Calculated properties

1. (11-20)-oriented Ta2Nb2CN3 surface [P-3m1], 7.7 Å thick film: optB88-vdW (remark: doubtful: it includes the strain energy of another functional's geometry) specific surface energy 2.76 J/m²
2. (11-20)-oriented thallium hexafluorogermanate surface [P-3m1], 5.8 Å thick film: DFT-LDA (remark: doubtful: it includes the strain energy of another functional's geometry) specific surface energy 0.36 J/m²
3. (100)-oriented ordered Sn0.5Ge0.5Te surface [Fdd2], 10.8 Å thick film: r²SCAN specific surface energy 0.37 J/m²
4. (100)-oriented TiIr2 surface [Cmmm], 3.8 Å thick film: DFT-LDA (remark: doubtful: it includes the strain energy of another functional's geometry) specific surface energy 3.71 J/m²